{"compound": "MgCu2SiS3Se", "space_group": "No. 8", "system": "Br substitutional on S (site 2 of 2), 1 in every 12 substituted", "method": "PET-OMat-S (machine-learned potential)", "substitutional energy [eV]": 1.31}